With HSE06, we obtain for S-decorated O vacancy near the interface of amorphous HfO2 on amorphous InGaZn4O7 (distance from interface 1 into the amorphous InGaZn4O7: 0.6 Å) (remark: one site in one model; the glass itself may hold the carrier; the passivant doesn't stay bonded at the defect; includes a wider rearrangement of the stack; an unsure charge correction; this method missed its lab check) a +6/+4 trap level above the valence band edge of amorphous InGaZn4O7 of 1.82 eV.